Within HSE06, Zr₆O₁₁ in No. 25 is found to have an a of 3.576 Å, a b lattice parameter of 3.589 Å and a lattice parameter c of 15.53 Å.